DFT results

compound, system, theory, remark, result
amorphous SiO2 with 4.1 OH/nm², "reaction [C8H17O3P]H* + Hf(NMe2)4 → [C8H17O3P]Hf(NMe2)3* + HNMe2 (Hf(NMe2)4 = tetrakis(dimethylamido)hafnium) at a full inhibitor layer of octylphosphonic acid (bound by OctPO3H2 + OH* → PC8H18O3* + H2O; 4.1 per nm²), less one molecule per cell,, 1.45 nm² cell", r2SCAN+rVV10, not checked against measurements; one patch of a glass that a learned potential made; the reference layer relaxed to a lower form; the slab has a lower form, reaction energy (from the separated reactants to the adsorbed products) -1.54 eV
a-Si3N4 with 4.3 NH2/nm² and 4.3 NH/nm², "reaction [C5H7O2]* + Mo(C6H6)2 → [C5H7O2]Mo(C6H6)* + C6H6 at a full inhibitor layer of acetylacetone (enol) (bound by Hacac + NH2* → C5H7O2* + NH3; 3.4 per nm²), less one molecule per cell,, 1.16 nm² cell, gas at 10 Pa", transition-state theory on HSE06-D3(BJ)//r2SCAN+rVV10, "not checked against measurements; from a constrained structure, not a true saddle; its edge-sharing tetrahedra may be unusually reactive; one patch of a glass that a learned potential made; the slab has a lower form; with estimated vibrations", Arrhenius activation energy of the reaction from the adsorbed state (250 °C) 1.63 eV; log10 of the rate constant of the reaction from the adsorbed state in s⁻¹ (250 °C) -3.5
clean (0001) facet of Ru, "reaction [C6H8]H* + RuO4 → [C6H8]ORuO2(OH)* at a full inhibitor layer of 1-hexyne (bound by BuCCH → C6H9* + ½ H2; 6.3 per nm²), 1.57 nm² cell, gas at 10 Pa", transition-state theory on r2SCAN+rVV10, not checked against measurements; an unconfirmed saddle; with estimated vibrations, log10 of the reverse rate constant in s⁻¹ (250 °C) -6.4; log10 of the reaction probability per collision (250 °C) -9.2
clean (110) facet of W, "AlCl3 adsorbed on a full inhibitor layer of aniline (bound by aniline → C6H6N* + ½ H2; 2.7 per nm²), less one molecule per cell,, 1.48 nm² cell, gas at 10 Pa", transition-state theory on r2SCAN+rVV10, not checked against measurements; with estimated vibrations, "log10 of the equilibrium fractional coverage by the intact molecule, ignoring reactions (250 °C) 0.0"